DFT results

## TaNbCo6 [P-6m2]
LDA (VWN) results
mean density of states in a window of roughly ±0.2 eV centred on E$_F$: 0.975 states/eV per atom

## TiNiSi$_4$ [Amm2], at p = 7.5 GPa
PBEsol results
remark: doubtful: the average over energy may be far from the value at the Fermi level itself, and can even change the other way
mean density of states in a window of roughly ±0.2 eV centred on E$_F$: 0.563 states/eV per atom

## SnSi$_2$CGe$_2$ [Imm2]
PBEsol results
mean density of states in a window of roughly ±0.2 eV centred on E$_F$: 0.238 states/eV per atom

## RuIr3Ni2Si3 [P3m1], -3% uniaxial strain along [0001], other dimensions held
r2SCAN results
mean density of states in a window of roughly ±0.2 eV centred on E$_F$: 0.634 states/eV per atom

## Si$_5$C$_4$Ge [Cm]
LDA results
mean density of states in a window of roughly ±0.2 eV centred on E$_F$: 0.113 states/eV per atom

## MnGa$_2$SnO$_6$ [P-6m2]
PBEsol results
mean density of states in a window of roughly ±0.2 eV centred on E$_F$: 0.194 states/eV per atom
degree of spin polarisation around E$_F$: -6.94 %
largest local magnetic moment (spin contribution): 3.345 Bohr magnetons

## Hf$_3$Ti$_2$N$_5$ [R-3m], +1% axial strain in the [0001] direction
PBEsol results
mean density of states in a window of roughly ±0.2 eV centred on E$_F$: 0.384 states/eV per atom
E(ε) − E(0): 1.174 meV atom⁻¹
uniaxial normal stress (compression negative): 3.634 GPa

## Ag$_2$NiSn [Pm], +1.2% biaxial strain parallel to (001)
PBEsol results
mean density of states in a window of roughly ±0.2 eV centred on E$_F$: 0.400 states/eV per atom
E(ε) − E(0): 2.352 meV atom⁻¹
average in-plane stress (σ$_{xx}$ + σ$_{yy}$)/2 (tensile > 0): 1.846 GPa

## Zn$_3$As$_2$ [Pn-3m]
SCAN results
mean density of states in a window of roughly ±0.2 eV centred on E$_F$: 0.148 states/eV per atom

## W4N3 [I4/mmm], on the lattice of Nb4N3
PBE results
mean density of states in a window of roughly ±0.2 eV centred on E$_F$: 0.850 states/eV per atom

## ZrWGa$_6$ [C2/m]
optB88-vdW results
mean density of states in a window of roughly ±0.2 eV centred on E$_F$: 0.359 states/eV per atom

## HfSe2 [P63/mmc]
optB88-vdW results
remark: doubtful
mean density of states in a window of roughly ±0.2 eV centred on E$_F$: 0.106 states/eV per atom